When V_O-Si_Y in bixbyite yttrium(III) oxide (charge state -3, C1 symmetry) is calculated with RPBE at r2SCAN's lattice, the bond length Si-O (at the defect) is 1.781 Å. We ran HSE06 ΔSCF on r2SCAN+rVV10 geometries on a C atom (in C5HF6O2; bonded to H and 2 C) of reacted hexafluoroacetylacetone (enol) (split into C5HF6O2 (on Zn) and H (on O)) on fluorinated hexagonal (wurtzite) ZnO(10-10) with a surface F density of 11.9 nm⁻² (adsorbate coverage of 0.75 per nm²) (remark: its lab check passed, but had no case like this; the surface is metastable, as it has a lower form; other products may be lower) and found that its core-level C 1s binding energy (from the vacuum level of the adsorbate-free surface, calibrated to one measured line) is 291.27 eV. When an O atom (neighbours Ga at 1.86 Å (which has 4 O), In at 2.20 Å (6 O), In at 2.30 Å (3 O), In at 2.56 Å (6 O); 5.27 Å from the defect) at an O vacancy holding one H (charge 0; as H on metal; the missing O was bonded to 3 In and 1 Ga; nearest metals Ga at 2.1 Å, In at 2.5 Å, In at 2.7 Å, In at 3.2 Å and In at 3.2 Å) in amorphous In-Ga oxide (In:Ga = 1:1) is calculated with HSE06 on r2SCAN geometries (remark: a learned potential made the glass; this form is never the stable one in HSE06), the net s spin on the atom (in its PAW sphere) is 0.006 electrons and the net p spin on the atom (in its PAW sphere) is 0.049 electrons. We ran DFT (PBEsol) on the band of the rock of NH2 bonded to Si (4 modes per cell) at the reacting site before the step N-H* + Hf(MeCp)2Me(OMe) → N-Hf(MeCp)2(OMe)* + CH4 on β-Si3N4(0001) (NH2: 6.0 nm⁻², NH: 6.0 nm⁻²) (in-plane cell area of 1.5 nm²) (remark: not checked against measurements) and found that its infrared intensity (per cell, field normal to the surface) is 3.6 km/mol. We ran DFT (r2SCAN) on As_Si-Al_Si in alpha-quartz silicon dioxide (P3_221, trigonal) (N↑ − N↓ equivalent to 1 μB at q = +1 and 0 μB at q = 0) (remark: from an extrapolated curve; such values missed their lab check) and found that its relaxation energy (charge +1, from the geometry of charge 0) is 0.54 eV and its Huang Rhys factor (charge +1, from the geometry of charge 0) is 9.1. We ran PBE0-D3(BJ)//ωB97X-D3(BJ) on the isolated-molecule (gas-phase) reaction Ti(CH3CH(CH3)O)4 + HCl → Ti(CH3CH(CH3)O)3Cl + CH3CH(CH3)OH (remark: the same calculation in ωB97M-V missed its lab check on activation energies; the saddle lies below the separated products) and found that its activation enthalpy at 298 K (from separated reactants, singlet path) is -39.0 kJ/mol. We ran hybrid DFT (HSE06) on a Sb_Hf center in hafnium zirconate (HfZrO4) (Pc, monoclinic) (N↑ − N↓ equivalent to 0 μB at q = +1 and 1 μB at q = 0) (remark: one charge is never the lowest (negative U); the host also self-traps holes; such energies were too low in their lab check) and found that its vertical emission energy if radiative (hole capture at charge 0) is 2.11 eV and its vertical photoionization energy (hole release from charge +1) is 5.12 eV. When the etch step (*C)2(*CH)CH + HF(g) → (*C)2(*CH)CF + H2(g) (HF replacing H) on diamond(100)-(2×1), with one H on each dimer atom (1.01 nm² cell) is calculated with rev-vdW-DF2//r2SCAN+rVV10 (remark: not checked against measurements), the adsorption energy before reaction (negative if bound) is -0.12 eV, the reaction energy (from the separated reactants to the separated products) is 0.62 eV, the reaction energy (from the separated reactants to the adsorbed products, before desorption) is 0.56 eV and the desorption energy of the gaseous product is 0.05 eV. When F-43m AlAs containing 6.8×10²⁰ cm⁻³ of Be_Al defects (3.12% of Al sites) (periodic neutral impurities, r2SCAN lattice of the undoped host, spin-orbit coupling neglected) is calculated with DFT (r2SCAN) (remark: not checked against measurements), the calculated band gap of the undoped host is 1.807 eV. When As on Sb's site in BiSbTe3 (P2/m) (an ordered alloy) is calculated with r2SCAN+rVV10 with HSE06 band edges (remark: this method missed its lab check), the only stable charge is 0.00 e. We ran r2SCAN+rVV10 on a Cl atom (bonded to Ge; accepting an H bond from O; one of 3 alike) of intact adsorbed GeCl4 on monoclinic HfO2(-111) hydroxylated to 2.3 bridged and 2.3 terminal OH groups/nm² (adsorbate coverage of 0.76 per nm²) (remark: at best metastable, as a reacted form is lower) and found that its bond length Cl-Ge is 2.26 Å, its hydrogen-bond length from H to its acceptor (accepted from O) is 2.06 Å and its height above the adsorbate-free surface's top heavy atom is 1.2 Å. When a surface O atom (bonded to 2 Al, and to Zn of the adsorbate; 0.3 Å below the adsorbate-free surface's top heavy atom) beside intact adsorbed ZnEt2 on bare amorphous Al2O3 (coverage 0.90 per nm²) is calculated with PBEsol ΔSCF on r2SCAN+rVV10 geometries (remark: its lab check passed, but had no case like this; one small patch, and a learned potential made the glass; at best metastable, as a reacted form is lower; a bond of the surface opens), the core-level O 1s binding energy (from the vacuum level of the adsorbate-free surface, calibrated to one measured line) is 536.40 eV and the core-level O 1s binding-energy shift (relative to the substrate's own line) is -0.49 eV. We ran r2SCAN ΔSCF on Ge_Ga-Be_Ga in monoclinic gallia (charge 0, on the Ga site with 4 O at 1.84 to 1.87 Å, atom: Ge with 4 O at 1.76 to 1.79 Å, part of the defect) (remark: such values missed their lab check) and found that its core-level Ge 2p binding-energy shift (relative to Ge on Ga's site at charge +1) is -0.43 eV, its initial-state part of the Ge 2p shift (relative to Ge on Ga's site at charge +1) is -0.45 eV and its final-state (screening) part of the Ge 2p shift (relative to Ge on Ga's site at charge +1) is 0.02 eV. We ran DFT (r2SCAN) on an O atom (bonded to 2 Ga and 1 Zn; 3.08 Å from the defect) at an O vacancy (charge +2; the missing O was bonded to 3 Ga; nearest metals Ga at 2.0 Å, Ga at 2.5 Å, Ga at 3.1 Å, Ga at 3.5 Å and Ga at 3.5 Å) in amorphous Ga-Zn-O with Ga:Zn = 2:1 (remark: not checked against measurements; a learned potential made the glass; without the cell's charged background, about 0.2 eV higher per unit of positive charge; with the core hole its sign may differ) and found that its initial-state O 1s binding-energy shift (relative to its element's mean in the defect-free film) is 0.16 eV and its initial-state O 1s binding-energy shift (relative to the same atom without the defect) is -0.05 eV. When H transfer to the surface (SiH4* → SiH3* + H*) on the Si-terminated (112) slab of tetragonal WSi2 with a preadsorbed Cl layer of 8.0 atoms nm⁻² (in-plane cell area 1.24 nm²) is calculated with harmonic transition-state theory on optB88-vdW//rev-vdW-DF2 (remark: the same calculation in rev-vdW-DF2 missed its lab check on clean surfaces' barriers; the surface itself rearranges; the layer rearranges into a lower form than its reference; the layer has a lower arrangement that the search missed; counts from the reactant's rearranged layer; may include a further rebuilding of the surface), the log10 of the forward rate constant in s⁻¹ (200 °C) is -7.3, the log10 of the forward rate constant in s⁻¹ (300 °C) is -4.1 and the log10 of the forward rate constant in s⁻¹ (400 °C) is -1.8. We ran DD-RSH-CAM on Cu on Pb's site in rock-salt PbSe (Fm-3m) (remark: this method missed its lab check) and found that its highest stable charge is 0.00 e and its lowest stable charge is -1 e. When wurtzite GaN co-doped with Mg (16.7% of cation sites) and Zr (16.7% of cation sites) ((0001) film, +2% biaxial strain, Ga32Mg8Zr8N48 SQS cell, homogeneous polarization switching via the h-BN-like structure) is calculated with DFT (r2SCAN) (remark: the same calculation in r2SCAN+rVV10 missed its lab check; real films switch at far lower fields), the intrinsic coercive field from the path's steepest slope (forward) is 21.0 MV/cm and the intrinsic coercive field from the path's steepest slope (backward) is 21.0 MV/cm. We ran DFT (r2SCAN) on a Mo_Al center in aluminium nitride (AlN) (N↑ − N↓ equivalent to 1 μB at q = +2 and 2 μB at q = +1) (remark: such barriers missed their lab check, and real ones can be far lower) and found that its Marcus capture barrier (hole capture at charge +1) is 0.07 eV. When O_P-Cd_Ga in gallium(III) phosphide (GaP) (defect charge -2, Cs point symmetry) is calculated with HSE06 at r2SCAN's lattice, the mean distance from O to 2 Ga neighbours (for the defect's O, 64-site cell, one k-point) is 1.864 Å. We ran DFT (r2SCAN) on a Zn atom (bonded to 4 O; 3.91 Å from the defect) at an O vacancy (charge 0; the missing O was bonded to 1 In and 2 Ga; nearest metals Ga at 1.7 Å, Ga at 1.8 Å, In at 2.6 Å, In at 3.2 Å and Zn at 3.5 Å) in amorphous oxide with a metal composition of In:Ga:Zn = 2:3:1 (remark: not checked against measurements; a learned potential made the glass; with the core hole its sign may differ) and found that its initial-state Zn 1s binding-energy shift (relative to its element's mean in the defect-free film) is 0.20 eV and its initial-state Zn 1s binding-energy shift (relative to the same atom without the defect) is -0.17 eV. When the band of the bend of OH bonded to Hf and two La (the lower in wavenumber of 2 such; one mode per cell) at the reacting site after the step O-H* + O-HfCl3* → (O)2HfCl2* + HCl (earlier: HfCl4 binds at O-H and loses Cl as HCl) on hydroxylated hexagonal La2O3(0001) with 10.0 × 10¹⁴ OH per cm² (in-plane cell area of 1.2 nm²) is calculated with r2SCAN+rVV10 (remark: not checked against measurements; one of several forms of this termination; the product may have lower forms), the infrared intensity (per cell, field normal to the surface) is 6.3 km/mol. When Ge_Si-Au_Si in elemental silicon (Si) (N↑ − N↓ equivalent to 3 μB at q = 0 and 2 μB at q = -1, higher-lying local minimum at q = -1) is calculated with hybrid DFT (HSE06) (remark: the spin is unsure; the pair isn't bound at some charges), the transition level above valence band (0/-1) is 0.75 eV and the transition level below conduction band (0/-1) is 0.39 eV. We ran DFT (PBEsol) on Ru migration by the interstitial mechanism in anatase TiO2 (I41/amd) (path: the lowest for long-range travel, charge +2) (remark: not checked against measurements) and found that its lowest principal value of the saddle's elastic dipole less the ground state's orientation average (positive if it expands the crystal) is -5.0 eV, its middle principal value of the saddle's elastic dipole less the ground state's orientation average (positive if it expands the crystal) is -0.1 eV and its highest principal value of the saddle's elastic dipole less the ground state's orientation average (positive if it expands the crystal) is 8.0 eV. We ran hybrid DFT (HSE06) on a Re_Al center in rhombohedral lanthanum aluminum oxide (Δμ_i = 0 for all elements, relative to the elemental phases) (remark: a hybrid suits this metal reservoir poorly; not checked against measurements) and found that its formation energy with Fermi level at valence band top (charge 0) is 6.92 eV, its formation energy with Fermi level at valence band top (charge -1) is 11.66 eV and its formation energy with Fermi level at valence band top (charge -2) is 16.68 eV. We ran r2SCAN+rVV10//rev-vdW-DF2 on the decomposition of surface-bound CF3C(O)O to surface-bound CF2C(O)O and fluorine adatom on Ir(100) (remark: not checked against measurements) and found that its reaction energy (each species adsorbed separately) is -0.25 eV. When N_O-Ga_Zr in baddeleyite (zirconium oxide) (charge +1, spin 1/2, on the O site with 3 Zr at a mean 2.09 Å, about C1 symmetry, nucleus: Zr with 6 O at 2.03 to 2.30 Å and 1 N at 2.23 Å, 2.23 Å from the atom with the most spin) is calculated with r2SCAN on HSE06 geometries (remark: this charge is never the stable one; the isotropic part lacks core polarization; in a test radical the isotropic part was over 25% off the all-electron value), the axial ⁹¹Zr hyperfine coupling b (A∥ = a + 2b) is 0.50 MHz. When Ga on Mo's site in 2H-MoTe2 (P63/mmc) is calculated with r2SCAN+rVV10 with HSE06 band edges (remark: not converged with the cell's size; a charge may not be stable; this method missed its lab check), the transition level above valence band (+1/0) is 0.41 eV and the transition level below conduction band (+1/0) is 0.78 eV. When a Cr_C center in 3C-carborundum (F-43m, cubic) (q = +2, spin moment 2 μB, Cr relaxed off-site into an interstitial-vacancy-like configuration, without phonon-carrier scattering) is calculated with PBEsol (partly with r2SCAN force constants) + T-matrix and Boltzmann transport (remark: the same calculation in r2SCAN missed its lab check on dopants that give free carriers; the defect's scattering is probably a little low; leaves out scattering by the defect's spin or reorientation; may not be converged in the phonon mesh; from a small supercell, whose images affect the defect strongly; the force constants are rough; sensitive to a small gap between the defect's levels), the threshold defect concentration (lowering the lattice thermal conductivity at 300 K by 10%) is 1.4e+18 cm⁻³ and the threshold defect concentration (lowering the lattice thermal conductivity at 300 K by 50%) is 2.1e+19 cm⁻³. When CH3CH2OH(a) → CH2CH2OH(a) + H(a) on Ru(0001) precovered with 1.3 2,4-dimethylpentadienyl/nm² (1.59 nm² cell, dmpd: 2,4-dimethylpentadienyl) is calculated with optB88-vdW//rev-vdW-DF2 (remark: the same calculation in rev-vdW-DF2 missed its lab check on clean surfaces' barriers; any barrier to entering the layer is left out), the energy of the transition state relative to the gas-phase reactant is -0.01 eV. When cation-codoped polar orthorhombic HfO2 containing Sc (6.25% of cation sites) and P (6.25% of cation sites) (at zero stress, single quasirandom Hf28Sc2P2O64 supercell without domain walls, tensor axes: 1 long axis, 3 along P (P = 0 in fluorite)) is calculated with DFT (r2SCAN) (remark: not checked against measurements), the elastic constant C11 is 262 GPa, the elastic constant C22 is 352 GPa, the elastic constant C33 is 362 GPa, the elastic constant C23 is 131 GPa, the elastic constant C13 is 84 GPa and the elastic constant C12 is 108 GPa. When the recoil ejection of Cu from the surface of initially bare Cu(111), then modified (added Cl: 9.1 per nm²) (kick along the outward normal to the Cu atom, which has 9 Cu-Cu and 3 Cu-Cl bonds to the surface and lies 1.60 Å below the highest atom, 0.66 nm² cell at 0 K) is calculated with DFT (r2SCAN) (remark: this method missed its lab check on differences between elements' cohesive energies), the frozen-atom removal energy (to take neutral Cu far away with every atom frozen) is 4.58 eV. When a Zn_i center in molybdenum monocarbide (MoC) (P-6m2, hexagonal) is calculated with optB86b-vdW on r2SCAN geometries (remark: not checked against measurements), the solution energy (against bulk Zn) is 6.64 eV.